Computed values

Q: What does r²SCAN give for Mn2Hf3Si4 [C2/m] (+0.75% biaxial strain in the (001) plane)?
A: The distance from manganese to the furthest atom in its first coordination sphere is 2.341 angstrom and the strain component in the direction normal to (001) is -0.440 %.